Calculated properties

We ran r²SCAN on a free-standing 0.67 nm thick (010) film of NiSi (space group Pnma) (4 atomic layers, with 3.5 H atoms/nm² adsorbed in an ordered layer on the top face) (remark: not checked against measurements) and found that its [E(slab + n H) − E(slab) − (n/2) E(H₂)]/n without ZPE is -0.51 eV.

When the reaction Ni(EtCp)2* → Ni(EtCp)* + (EtCp)* on Al/Ni-terminated NiAl(110) is calculated with optB88-vdW//rev-vdW-DF2 (remark: the same calculation in rev-vdW-DF2 missed its lab check; the saddle is mainly another motion than the bond's breaking), the activation energy (E_a) relative to the adsorbed reactant state is 0.78 eV and the E_TS relative to the gas-phase reactant is -0.36 eV.

When an O atom (bonded to 1 In and 2 Ga; 3.80 Å from the defect) at an O vacancy holding two H (charge +2; as one H on metal and a hydroxyl; the missing O was bonded to 1 Ga and 3 Zn; nearest metals Zn at 1.8 Å, Zn at 1.9 Å, Zn at 2.1 Å, Ga at 2.4 Å and In at 3.4 Å) in amorphous oxide with a metal composition of In:Ga:Zn = 1:2:1 is calculated with LAK on r2SCAN geometries (remark: such values missed their lab check; a learned potential made the glass), the ¹⁷O C_Q is 4.99 MHz.

We ran ωB97M-V//r2SCAN+rVV10 on the etch step CF4(g) → CF3 (on 1 O and 1 Ti) + F (on 1 Ti) (CF4 breaking its C-F bond) on pristine (001) facet of anatase TiO₂ (1.28 nm² supercell) (remark: not checked against measurements; a higher saddle may lie on the way; the saddle covers only a later part of the step) and found that its reaction barrier with respect to the adsorbed reactant is 1.88 eV, its TS energy relative to separated reactants is 1.63 eV and its largest cumulative energy rise between any state and a later one on the reaction pathway is 1.88 eV.

When gaseous FeF2(CO)2 (name: dicarbonyldifluoroiron) is calculated with binary-encounter-Bethe (BEB) theory on Hartree-Fock orbitals with an ωB97M-V threshold (remark: not checked against measurements; Hartree-Fock's electronic state may differ from DFT's), the total electron-impact ionization cross section Q_ion(70 eV) is 8.74 Å², the total electron-impact ionization cross section Q_ion(100 eV) is 9.45 Å², the total electron-impact ionization cross section Q_ion(200 eV) is 8.82 Å², the total electron-impact ionization cross section Q_ion(500 eV) is 5.94 Å² and the total electron-impact ionization cross section Q_ion(1000 eV) is 3.83 Å².

We ran PBEsol on HSE06 geometries on a vacant Ge site (VGe) in zinc blende Si₀.₅Ge₀.₅ (space group F4̄3m) (an ordered alloy, charge -1, spin 1/2, about Cs symmetry, nucleus: Ge with 4 Si at 2.40 to 2.42 Å, 6.26 Å from the atom with the most spin) (remark: a lower, rearranged state exists; the state is in doubt; the ground state is unsure; the isotropic part lacks core polarization) and found that its ⁷³Ge Fermi contact hyperfine interaction is -3.22 MHz and its ⁷³Ge axial hyperfine parameter b (defined by A∥ = a + 2b) is -0.89 MHz.

We ran r2SCAN on r2SCAN+rVV10 geometries on a Si atom (bonded to 2 H and 2 Cl, and to O of the surface) of intact adsorbed SiH2Cl2 on amorphous InGaZnO₄ with a surface OH density of 6.9 nm⁻² (at a coverage of 0.86/nm²) (remark: one small patch, and a learned potential made the glass; the surface is metastable, as it has a lower form; at best metastable, as a reacted form is lower) and found that its initial-state Bader charge of Si (no core hole) is 2.78 e, its final-state partial charge on Si from Bader analysis, including the charge of the core hole is 2.09 e and its gain in QTAIM electron population of the adsorbate due to the core hole (exaggerates the charge transfer) is 0.26.

When the transition state of the gas-phase ligand exchange WOCl4 + Al(C2H5)3 → WO(C2H5)Cl3 + Al(C2H5)2Cl (singlet path) is calculated with ωB97X-D3(BJ), the length of the breaking W–Cl bond is 2.78 Å, the Mayer bond index of the breaking W···Cl bond is 0.33, the length of the breaking Al–C bond is 2.63 Å, the Mayer bond index of the breaking Al···C bond is 0.11, the length of the forming W–C bond is 2.25 Å and the Mayer bond order of the incipient W···C bond is 0.86.

We ran r2SCAN+rVV10 on acetylacetone (enol) adsorbed on model native oxide of Mo: a-MoO₃, 4.1 OH nm⁻² (surface cell area 1.46 nm²) (remark: not checked against measurements; a structure isn't fully relaxed; one patch of a glass that a learned potential made) and found that its ΔE_ads for the molecularly adsorbed state (negative = stable) is -1.12 eV.

When the gas-phase association complex of WCl₅ and B(OH)(OSiH₃)₂ preceding formation of W(OB(OSiH₃)₂)Cl₄ with loss of HCl (doublet; second reactant: a molecular model of boron's hydroxyl; surface modeled: silica) is calculated with PW6B95-D3(BJ)//ωB97X-D3(BJ) (remark: not checked against measurements; strong spin-orbit coupling is left out), the ΔH_298 with respect to the isolated reactants is -58.9 kJ mol⁻¹.

We ran PBEsol on r2SCAN geometries on interstitial Cu diffusion in tantalum (space group P4₂/mnm) (remark: not checked against measurements; activation energies built on it missed their lab check) and found that its diffusion barrier along [001] is 0.88 eV and its E_m (3D) is 1.01 eV.

We ran r2SCAN+rVV10//rev-vdW-DF2 on SiBr₃_ads on molybdenum (321) (remark: the same calculation in rev-vdW-DF2 missed its lab check; some starts fell apart, so it may be short-lived) and found that its formation energy relative to HBr(g), SiH₄(g) and H₂(g) is -4.36 eV.

When a Zn atom (bonded to 4 O at 1.89 to 2.08 Å) in a-GaZnO (Ga:Zn = 1:5) (pristine, quenched model 1) is calculated with HSE06 on r2SCAN geometries (remark: such values missed their lab check; a learned potential made the glass), the zinc-67 quadrupolar coupling C_Q is -34.8 MHz.

We ran transition-state theory on RPBE-D3(0) on r2SCAN+rVV10 geometries on the system of one Si atom and an unsupported graphene layer with one vacant C site (remark: not checked against measurements; only between two bound sites, not for getting free; rough, by a factor of ten or more; no tunnelling) and found that its lg(k_cross/s⁻¹) for the barrier through the sheet (from the landing site, 25 °C) is -9.2 and its lg(k_cross/s⁻¹) for the barrier through the sheet (from the landing site, 400 °C) is 3.1.

When Ge in place of one Rh atom in the top plane of the Rh(111) surface is calculated with RPBE on rescaled rev-vdW-DF2 geometries (remark: the same calculation in rev-vdW-DF2 missed its lab check on pure metals), the Ge_Rh defect formation energy with chemical potentials from solid Ge and solid Rh is -1.50 eV and the segregation energy E_seg with respect to the same type of site at a depth of 4.3 Å (negative if this site is favoured) is -0.93 eV.

When a free-standing (110) film of 8 cation layers cut from monoclinic (P21/c) ZrO2 (2×1 cell, bare) is calculated with one-shot HSE06 on r2SCAN+rVV10 orbitals and geometries (remark: not checked against measurements; the k-mesh can miss a band edge), the χ (bulk CBM, two-surface average) is 1.50 eV.

We ran r²SCAN on complex of one Si atom on an Ca site and one Ca vacancy in calcium monosilicide (space group Cmcm) (remark: this method missed its lab check on diffusion in compounds; uses lower magnetic states in which it wasn't relaxed) and found that its effective energy of formation of the defect at 300 °C, stoichiometric crystal is 3.58 eV.

When the reaction Ti(CH3CH(CH3)O)4* → Ti(CH3CH(CH3)O)3* + CH3CH(CH3)O* on Si-terminated C54-TiSi2(111) precovered with 17.6 Ti per nm² (supercell area of 1.82 nm²) is calculated with harmonic transition-state theory on rev-vdW-DF2 (remark: this method missed its lab check on clean surfaces' barriers; only an estimate, as no saddle converged; may be too fast, as any rise to the separated fragments isn't counted), the log10 of the reactive uptake coefficient per gas-surface collision at T = 300 °C is 0.0.

When the dipolar dissociation (DD) channel e⁻ + IrOBr → O⁻ + [IrBr]⁺ + e⁻ (gas phase) is calculated with PBE0-D3(BJ)//ωB97X-D3(BJ) (remark: not checked against measurements), the thermochemical reaction threshold ΔE(0 K) is 12.40 eV.

When interstitial O in Ir (space group Fm-3m) (most stable site, O next to 4 Ir, O taken from H2O with release of H2) is calculated with PBEsol on rescaled r2SCAN geometries (remark: the same calculation in r2SCAN missed its lab check on heats of solution), the E_sol (no ZPE) is 5.02 eV and the solution energy E_sol with r²SCAN ZPE is 4.85 eV.

When wurtzite Al₀.₆₇Sc₀.₃₃N alloyed with La at 12.5% of the cation sites (zero stress, single Al₂₆Sc₁₆La₆N₄₈ SQS, lowest-energy unconstrained switching path found, 48 f.u. reversed) is calculated with HSE06 on r2SCAN+rVV10 geometries, the calculated energy gap (at the transition state) is 3.4 eV.

We ran r2SCAN on r2SCAN+rVV10 geometries on the reaction Si-Si + H2O → Si-OH + H-Si of one molecule with one Si-Si bond in amorphous SiOₓ with x = 1.75 (modelled as Si40O70) (at one 2.29 Å bond picked for a low transition state and as typical, with the attacked Si bonded to 3 O and 1 Si, and the leaving Si to 3 O and 1 Si at angles of 100°, 109° and 120° to the bond) (remark: not checked against measurements; the glass is a bond-switching model) and found that its reactant complex energy with respect to the isolated molecule and the empty glass is 0.41 eV.

When the reaction Ru(CH2CHCHCH2)(CO)3(g) + 11/2 O2(g) → Ru(s) + 7 CO2(g) + 3 H2(g) is calculated with r2SCAN+rVV10//rev-vdW-DF2 (remark: this method missed its lab check, putting depositions too far uphill), the ZPE-uncorrected reaction energy (electronic energies only) is -22.58 eV, the reaction free energy at 200 °C with each gas at 1 bar is -24.59 eV, the reaction free energy at 300 °C with each gas at 1 bar is -24.94 eV and the reaction free energy at 400 °C with each gas at 1 bar is -25.29 eV.

When one impact of a neutral 35 eV Ar atom on bare MgO(100) (incident along the normal, on a line that passes 1.09 Å from O at the top and 1.11 Å from Mg at the top, slab at 0 K, depths below the host's highest atom, negative above it) is calculated with r2SCAN molecular dynamics (remark: the total energy wasn't well conserved; one trajectory, not a mean), the projectile kinetic energy at 0.7 fs is 35.04 eV, the projectile kinetic energy at 5.5 fs is 35.06 eV, the projectile kinetic energy at 10.4 fs is 34.93 eV, the projectile kinetic energy at 15.2 fs is 33.75 eV, the projectile kinetic energy at 20.3 fs is 27.40 eV and the projectile kinetic energy at 24.6 fs is 15.66 eV.